First-principles data

[DFT (PBEsol)] AlAuNb (space group P6̄m2), in the unit cell of HfAuAl: lowest optical phonon at the zone centre (negative if imaginary) = 74.65 cm⁻¹
[DFT (PBEsol)] LiO (space group P-6m2): lowest optical phonon at the zone centre (negative if imaginary) = 224.2 cm⁻¹
[DFT-LDA] C₂INO (space group P1̄), at p = 8 GPa (remark: doubtful: it relaxed to a cell whose proportions differ from the given one's by over 8%): lowest optical phonon at the zone centre (negative if imaginary) = 52.82 cm⁻¹
[r2SCAN meta-GGA] stannite InZn₂CuS₄, +2.4% axial strain along [110] at fixed cross-section: lowest optical phonon at the zone centre (negative if imaginary) = 82.54 cm⁻¹
[PET-OMat-S+D3(BJ) (machine-learned potential)] wurtzite CdS (space group P63mc), +2.25% shear strain between [0001] and [1-100]: lowest optical phonon at the zone centre (negative if imaginary) = 40.67 cm⁻¹, mean lattice thermal conductivity at 300 K = 11.55 W/(m K), lattice thermal conductivity across the c axis at 300 K = 10.91 W/(m K), lattice thermal conductivity along the c axis at 300 K = 12.85 W/(m K), mean lattice thermal conductivity at 300 K with a single isotope of each element = 12.12 W/(m K); vs measured: unstrained CdS (greenockite, P63mc): thermal conductivity = 14 W/(m K) (in the basal plane); unstrained CdS (wurtzite, P63mc): thermal conductivity = 0.16 W/(cm K) (298 K), thermal conductivity = 0.2 W/(cm K) (along c)
[r2SCAN meta-GGA] ScPt2Ga (space group P63/mmc): lowest optical phonon at the zone centre (negative if imaginary) = 58.85 cm⁻¹
[r2SCAN meta-GGA] BiSrCsBr₆ (space group P312), +1.6% biaxial strain in (112̄0), no Poisson relaxation: lowest optical phonon at the zone centre (negative if imaginary) = 18.21 cm⁻¹, mean electronic relative permittivity = 2.825, long-wavelength refractive index (mean over directions) = 1.681
[SevenNet-l3i5 (machine-learned potential)] MgPt2In (space group I4/mmm), +3% biaxial strain in the (001) plane, other dimensions held: lowest optical phonon at the zone centre (negative if imaginary) = 77.03 cm⁻¹